Calculated properties

LiNiOS [R3m], under 8 GPa / GGA-PBEsol / volume 10.1 Å³/atom
Ti4CN3 [Cmmm], +1% biaxial strain in the (001) plane / LDA / volume 9.3 Å³/atom
HfZrSiGeO8 [Imm2] / SevenNet-0 (machine-learned potential) / volume 10.9 Å³/atom
ordered Ga1.5Al0.5O3 [Cm], under uniaxial strain of -1.2% in the [010] direction / PET-OMAD-S (machine-learned potential) / volume 10.3 Å³/atom